DFT results

Formula; Symmetry; Functional; Remark; Result
ordered Cd₀.₅Zn₀.₅O; P3m1; PET-OMat-S (machine-learned potential); -; energy relative to the Cm (form 1) structure 14.40 meV/atom
TiNbSr₂O₆; I4/m; optB88-vdW; doubtful: it includes the strain energy of another functional's geometry; formation energy -3.31 eV/atom